NbSi2 (P6222), interstitial C paired with a Nb monovacancy (C_i–V_Nb), in a hole beside the vacant site; DFT (PBEsol) (remark: not checked against measurements); E_f − E_f,min for C sites, Nb-rich limit bounded by zero native defect formation energy 4.40 eV; E_f − E_f,min for C sites, Si-rich limit bounded by zero native defect formation energy 0.00 eV; E_f − E_f,min for C sites at mid-range chemical potentials 1.64 eV